First-principles data

According to r²SCAN, ZrO₂ (polar orthorhombic Pca2₁) doped with Be on 3.12% of the cation sublattice and charge-balanced by vacancies on 1.56% of O sites (Zr₃₁BeO₆₃ SQS supercell, one configuration, matched to the polar phase's (111) plane at +2% biaxial strain, own lowest-energy orientation) (remark: not checked against measurements) has a ΔE relative to the polar Pca2_1 film of 0.0 meV per formula unit.